Computed values

harmonic transition-state theory on r2SCAN+rVV10//rev-vdW-DF2 predicts that the elementary step Ta(CH₃)₃Cl₂* + * → Ta(CH₃)₂Cl₂* + CH₃* on Si-terminated TaSi₂(10-12) (remark: the same calculation in rev-vdW-DF2 missed its lab check on barriers) has a log10(k_1/s⁻¹), forward step, T = 200 °C of 10.0, a log10(k_1/s⁻¹), forward step, T = 300 °C of 10.6, a log10(k_1/s⁻¹), forward step, T = 400 °C of 11.0 and a reactive sticking coefficient at 300 °C (log10) of -0.7.

DFT (LDA) gives Ca/Ti co-substituted wurtzite GaN with cation-site fractions of 12.5% Ca and 12.5% Ti (stress-free, one quasi-random Ga36Ca6Ti6N48 cell, single domain) (remark: the same calculation in r2SCAN+rVV10 missed its lab check) a d33 of 6.8 pm/V, a d31 of -2.8 pm/V, a d15 of -4.0 pm/V and a substrate-clamped piezoelectric response d33,f along c of 4.47 pm/V.

harmonic transition-state theory on optB88-vdW//rev-vdW-DF2 predicts that Ta(CH₃)₃Cl₂(ads) → Ta(CH₃)₃Cl(ads) + Cl(ads) on Al-terminated Al₃Ta(110) (remark: the same calculation in rev-vdW-DF2 missed its lab check on barriers) has a lg(k_rev/s⁻¹) at 300 °C, site-normalised, unit coverages of -1.8 and a reactive sticking coefficient at 300 °C (log10) of -1.3.

r2SCAN+rVV10//rev-vdW-DF2 predicts that dissociation of adsorbed Ru(cyclo[CH₂CHCHCHCHCH])(CO)₃ into Ru(CO)₃* and cyclo[CH₂CHCHCHCHCH]* on Ru(10-11) (remark: this method puts whole depositions too far uphill; a ligand is bound by another atom than usual) has an energy change of the surface reaction, each species adsorbed on its own of -0.55 eV.

DFT-HSE06 predicts that Zn/Si co-substituted wurtzite Al₀.₆₇Sc₀.₃₃N with cation-site fractions of 8.33% Zn and 8.33% Si (stress-free, one quasi-random Al24Sc16Si4Zn4N48 cell, single domain) (remark: not checked against measurements) has an elastic stiffness constant C11 of 303 GPa, an elastic stiffness constant C12 of 144 GPa, an elastic stiffness constant C13 of 130 GPa, an elastic stiffness constant C33 of 207 GPa and an elastic stiffness constant C44 of 96 GPa.

BEEF-vdW on rev-vdW-DF2 geometries gives an ordered monolayer of the carboxylic acid C19H38O2 (R-COOH → RCOO* + ½ H2, R = octadecyl) on pristine W(110) (4.72 molecules per nm², 1 per cell) (remark: not checked against measurements) a grafting energy per molecule from the vapour onto the ungrafted surface (favourable when negative) of -3.18 eV and a WF of the uncoated surface of 5.07 eV.

PBEsol ΔSCF on r2SCAN+rVV10 geometries predicts that a Cl atom (bonded to 3 Co of the surface) of the adsorbed product of the step MoOCl4 → MoOCl3* + Cl* on pristine Co(0001) (coverage 1.19 per nm²) (remark: its lab check passed, but had no case like this; the product may have lower forms) has a Cl 2p3/2 core-level binding energy (CLBE, Fermi-level reference, aligned to one measured peak) of 198.67 eV.

DFT-r2SCAN gives Y-doped, O-deficient tetragonal ZrO₂ (P42/nmc) with Y on 6.25% of cation sites and compensating vacancies on 1.56% of O sites (clamped to the polar phase's (001) plane at -3% biaxial strain, in its own lowest orientation, one quasi-random Zr30Y2O63 cell) (remark: the same calculation in r2SCAN+rVV10 missed its lab check) a one third of the trace of the static dielectric tensor at fixed strain of 37.5, an out-of-plane static dielectric constant at fixed strain, with the fourfold axis along the film normal of 19.8, a minimum principal value of the static relative permittivity tensor at fixed strain of 19.8, an intermediate principal component of the static permittivity tensor (clamped) of 43.7 and an ε_max^S (static, largest principal value) of 48.9.

DFT-r2SCAN predicts that a Zn atom (bonded to 4 O; 3.77 Å from the defect) at interstitial H (charge -1; as H on metal; nearest metals Zn at 1.7 Å, In at 1.9 Å, Zn at 3.2 Å, Ga at 3.3 Å and Ga at 3.3 Å) in amorphous In-Ga-Zn oxide (In:Ga:Zn = 1:1:2) (remark: not checked against measurements; a learned potential made the glass; usually not the lowest form at this charge; without the cell's charged background, about 0.2 eV higher per unit of positive charge; with the core hole its sign may differ) has a Zn 1s binding energy shift in the initial-state approximation, relative to the Zn mean in the pristine film of -0.35 eV and an initial-state Zn 1s core-level binding energy shift relative to the same atom in the defect-free structure of 0.02 eV.

r2SCAN with half a core hole gives an O atom (neighbours Ga at 1.93 Å (which has 4 O), Ga at 2.09 Å (6 O), In at 2.14 Å (6 O), In at 2.33 Å (6 O)) in amorphous In-Ga-Zn oxide (In:Ga:Zn = 1:2:1) (defect-free, quenched sample 3, 1 eV broadening, energy scale calibrated to ZnO's measured peak) (remark: not checked against measurements; a learned potential made the glass) an O K-edge absorption cross section at the 1st of 2 peaks of 1.15 Mb and an absolute height of the 2nd of 2 peaks in the oxygen K-edge absorption spectrum of 1.20 Mb.

a collision-limit estimate on r2SCAN-D4//PBE0-D3(BJ) predicts that the gas-phase reaction TaCl4(SMe) → TaCl4 + SMe (remark: not checked against measurements) has a maximum possible log10 k∞ at 200 °C, k∞ in s⁻¹ of -10.7, a maximum possible log10 k∞ at 300 °C, k∞ in s⁻¹ of -5.6 and a maximum possible log10 k∞ at 400 °C, k∞ in s⁻¹ of -2.0.

DFT-PBEsol gives Tiᵢ in ferroelectric orthorhombic HfO₂ (in the lowest form on its migration path) (remark: not checked against measurements) a min eig(P_ij), elastic dipole tensor, q = +4, E_F − E_VBM = 0 (positive for expansion) of 16.4 eV, a middle principal elastic dipole moment at charge +4, Fermi level at VBM (sign convention: positive expands the crystal) of 24.7 eV and a highest elastic dipole principal value for the defect with charge +4, Fermi level at the top of the valence band (expansion positive) of 44.6 eV.

r2SCAN ΔSCF on r2SCAN+rVV10 geometries predicts that a Mo atom (bonded to 2 O and 2 Cl, and to N of the surface) of intact adsorbed MoO2Cl2 on clean AlN(10-10) (coverage 1.08 per nm²) (remark: its lab check passed, but had no case like this; partly dissociated, with a bond stretched by over 18%; its calibration, in a metal, may not carry over; at best metastable, as a reacted form is lower; less sure, as electrons probably drifted into a level that the hole pulls down; functionals disagree widely; less sure for a transition metal in a compound) has a Mo 3d5/2 BE (vs. E_vac of the adsorbate-free surface, one-point calibration to experiment) of 237.01 eV.

PBEsol on HSE06 geometries predicts that a vacancy of Ge in alpha-quartz GeO2 (space group P3121) (charge -3, spin 1/2, about C1 symmetry, nucleus: Ge with 4 O at 1.73 to 1.74 Å, 4.46 Å from the atom with the most spin) (remark: this charge is never the stable one; another electronic state than HSE06's) has a nuclear quadrupole coupling constant C_Q of ⁷³Ge of 6.34 MHz and a N↑ − N↓ in the atom's Voronoi cell of 0.001 electrons.

r2SCAN+rVV10 predicts that the etch step *Rh + *O → RhO(g) (the Rh is an adatom, and takes O from the terrace) on Rh(111) with 1.0 O per nm² on its terrace (0.99 nm² cell) (remark: its electronic state is in doubt; r2SCAN+rVV10's magnetism here may be an artefact; the open-shell product is less sure) has a ΔZPE for the step to the separated products of -0.04 eV.

DFT (LDA) gives Sc-doped layered hexagonal AlN (16.7% of cation sites, layers held flat) (stress-free, one quasi-random Al40Sc8N48 cell) (remark: the same calculation in HSE06 missed its lab check) a calculated band gap (counting any defect levels) of 2.10 eV.

optB88-vdW//r2SCAN+rVV10 predicts that the reaction [C4H10N]H* + HfCp(NMe2)3 → [C4H10N]Hf(C5H5)(NMe2)2* + HNMe2 (HfCp(NMe2)3 = (cyclopentadienyl)tris(dimethylamido)hafnium) at a full inhibitor layer of butylamine (bound by BuNH2 → C4H11N*; 1.7 per nm²) on amorphous Si₃N₄, surface groups: 4.3 NH₂/nm² + 4.3 NH/nm² (1.16 nm² cell) (remark: not checked against measurements; a product has no bond to the surface, and might desorb; its edge-sharing tetrahedra may be unusually reactive; one patch of a glass that a learned potential made; other bonds change too; the slab has a lower form) has a final-state energy with products adsorbed, relative to reactants at infinite separation of -0.94 eV and a ΔE_rxn (separated reactants → separated products) of -0.48 eV.

r2SCAN ΔSCF on r2SCAN+rVV10 geometries gives a Si atom (bonded to H and 3 C) of intact adsorbed SiHMe3 on bare NiSi(010), in the setting Pnma, whose b is the shortest axis (coverage 0.89 per nm²) (remark: its lab check passed, but had no case like this; the thin slab distorts; the surface is metastable, as it has a lower form) a Si 2p3/2 core-level binding energy (CLBE, Fermi-level reference, aligned to one measured peak) of 100.44 eV, a binding energy offset of the silicon 2p3/2 photoemission peak from the substrate's own peak of 0.87 eV, an initial-state part of BE(Si 2p3/2) − BE(substrate Si 2p3/2) of -0.54 eV and a Si 2p3/2 final-state shift vs. the substrate line of 1.41 eV.

r2SCAN-D4//ωB97X-D3(BJ) predicts that the gas-phase dissociation Ni(MeCp)2 → Ni(MeCp) + MeCp (remark: not checked against measurements) has a bond dissociation energy at 0 K of 3.80 eV.

HSE06 ΔSCF on r2SCAN geometries predicts that In_Ga in InGaZnO₄ (space group P2/m, No. 10) (Ga and Zn ordered in rows, charge 0, atom: In with 5 O at 2.07 to 2.22 Å, part of the defect) (remark: such values missed their lab check, which had only other elements) has an In 3d core-level shift with respect to the site-averaged pristine bulk value of 0.13 eV.

DFT-PBEsol predicts that Ir lattice sites left vacant at random in IrAl (space group Pm-3m, No. 221) (6.1 per 100 lattice sites, or 12% of the Ir sites) has an atomic RMSD from ideal lattice sites of 0.08 Å and a largest principal strain against the perfect crystal at equal volume (in any cell, uncertain by up to 2 points) of 0.3 %.

r2SCAN+rVV10 gives a C atom (bonded to 2 H, O and C; one of 4 alike) of gaseous tetraethoxygermane (Ge(OEt)4) (isolated molecule) a C–H bond length of 1.09 Å, a C–O bond length of 1.43 Å and a length of the C–C bond of 1.51 Å.

HSE06 on r2SCAN+rVV10 geometries gives polar Pca2₁ ZrO₂ with cation-site fractions of 12.5% Al and 12.5% Nb (stress-free, one quasi-random Zr24Al4Nb4O64 cell, lowest unconstrained path found for polarization reversal in 32 formula units) a calculated band gap (at the transition state) of 4.46 eV.

DD-PBE0 on HSE06 geometries predicts that the (V_O + V_In) complex in cubic In₂O₃ (charge 0, spin 1/2, on the In site with 6 O at a mean 2.19 Å, about C1 symmetry, nucleus: In with 6 O at 2.13 to 2.25 Å, 2.25 Å from the atom with the most spin) (remark: this charge is never the stable one; the isotropic part lacks core polarization) has an A_iso(¹¹⁵In) of -64.8 MHz and a b(¹¹⁵In) (A∥ = a + 2b) of -2.39 MHz.